DFT results

Crystal; Case; Theory; Remark; Result
a-SiO₂ with 4.1 OH/nm²; etch step (*O)2Si(OH)2 + HF(g) + H2O(g) → (*O)2SiF(OH) + H2O(g) + H2O(g) (HF replacing OH, with H2O as the proton's relay), 1.45 nm² cell, Si site starting with 1.60, 1.63, 1.64 and 1.64 Å bonds to O; RPBE//r2SCAN+rVV10; "not checked against measurements; one patch of a glass that a learned potential made; one site of one small amorphous model; the surface is metastable, as it has a lower form"; "co-adsorption energy of both molecules before reaction (negative if bound) -0.85 eV; E_rxn, isolated reactants to isolated products -0.12 eV; E_rxn at the best site found, isolated reactants to isolated products -0.41 eV; ΔE from separated reactants to adsorbed products, prior to desorption -0.13 eV; total desorption energy of both gaseous products 0.01 eV"
Si(111) with a single hydrogen atom chemisorbed on each first-layer silicon atom; etch step (*Si)SiH2Cl + HF(g) + H2O(g) → *SiH + H2O(g) + SiH2ClF(g) (HF breaking the last Si-Si back bond, with H2O as the proton's relay), simulation box with 1.15 nm² in-plane area; HSE06-D3(BJ)//r2SCAN+rVV10; not checked against measurements; "co-adsorption energy of the two reactant molecules (negative if bound) -0.70 eV; E(separated products) − E(separated reactants) -0.77 eV; reaction energy before product desorption (relative to isolated reactants) -1.27 eV; total desorption energy of the two gaseous products 0.50 eV"